Simulation summary

compound, symmetry, functional, result
Cr3W2Si, #166, DFT-r2SCAN, g(EF) 0.81 per eV per atom
Sr4CaCr2O6S2, P-4m2, DFT-HSE06, computed lowest direct bandgap 3.30 eV
TiCs2I2Cl4, #139, r²SCAN+rVV10, occupied Cl 3p band centre relative to the VBM -2.56 eV
CdMg3O4, #65, GW (G0W0 from r²SCAN), computed lowest direct bandgap 5.16 eV; quasiparticle renormalization factor Z at the VBM 0.79; QP renormalization factor Z_CBM 0.84; computed Eg^SOC 4.86 eV; computed SOC-corrected minimum direct gap 5.16 eV
Tl3MnAl2Te6, C2/m, r²SCAN+rVV10, g(EF) 0.30 per eV per atom
AlPdPt2, #69, DFT-r2SCAN, average Bader volume per Pt atom 18.8 Å3; average Bader volume per Pd atom 15.8 Å3; average Bader volume per Al atom 5.1 Å3
LuBa4SbO8, #65, DFT-r2SCAN, average volume per atom 16.8 Å3/atom
Al15Pt7Ti8, #44, DFT-r2SCAN, D(EF) with spin-orbit interaction 0.14 per eV per atom; E_coh with spin-orbit coupling 5.11 eV/atom
Rh3FeTi8, #123, DFT-r2SCAN, average Bader volume per Ti atom 12.1 Å3; average Bader volume per Fe atom 18.0 Å3; average Bader volume per Rh atom 21.0 Å3
Mo5W3, #25, DFT-r2SCAN, C11 515 GPa; C12 177 GPa; C13 178 GPa; C22 470 GPa; C23 223 GPa; C33 467 GPa
KCaVO4, Cmcm, DFT-HSE06, computed lowest direct bandgap 5.29 eV; computed Eg^SOC 5.29 eV
KBi3O4I2, Amm2, r²SCAN shifted to the HSE06 gap with spin–orbit coupling, computed offset of the absorption onset above the band gap 0.21 eV; photon energy at which the direct absorption coefficient reaches 10 μm⁻¹ 2.90 eV; direct absorption coefficient at 589 nm 0.00 per μm; photovoltaic efficiency limit of a 0.5 μm film from direct optical transitions 14.7 %
Fe2Ba4S4I5, #87, r²SCAN+rVV10, shear modulus 17.0 GPa; Young's modulus 43.1 GPa; ν 0.27; density ρ 4.86 g/cm^3; B 31.1 GPa; universal anisotropy 0.14
Mg2Ni12Si7, P-6, DFT-r2SCAN, average Bader volume per Mg atom 5.6 Å3; average Bader volume per Ni atom 12.6 Å3; average Bader volume per Si atom 13.0 Å3
Hf2ON2, P21/m, DFT-r2SCAN, C11 461 GPa; C12 147 GPa; C13 137 GPa; C22 325 GPa; C23 64.1 GPa; C33 259 GPa
Sr2HfIrO6, Fm-3m, DFT-r2SCAN, unscreened plasma frequency 2.17 eV; rms band velocity at the Fermi level 2.84 ×10⁵ m/s; λ × ρ0 30.8 ×10⁻¹⁶ Ω m²; charge-current spin polarization Pj -100 %